When Ce<sub>2</sub>Rh<sub>3</sub>Si<sub>5</sub> (Ibam) is calculated with r2SCAN, the heat of formation is -1.01 eV atom⁻¹. We ran r2SCAN on Hf4Cr3Al5 (P-6m2) and found that its heat of formation is -0.29 eV atom⁻¹. We ran r2SCAN+U on wolframite-type NiMoO<sub>4</sub> and found that its heat of formation is -1.74 eV atom⁻¹. In experiments on NiMoO4 (C2/m), the formation enthalpy is -251.3 kcal/mol (298 K). We ran r2SCAN on Rb2KAu2Cl (P-3m1) and found that its heat of formation is -0.92 eV atom⁻¹. We ran r2SCAN on K<sub>2</sub>SnS<sub>3</sub> (Pnma) and found that its heat of formation is -1.07 eV atom⁻¹. When ZrP<sub>2</sub> (Pnma) is calculated with PBE, the heat of formation is -1.02 eV atom⁻¹. When NaLi<sub>3</sub>MoO<sub>5</sub> (P-1) is calculated with r2SCAN, the heat of formation is -2.22 eV atom⁻¹. When BaZnGeO<sub>4</sub> (P6<sub>3</sub>) is calculated with HSE06, the heat of formation is -2.14 eV atom⁻¹.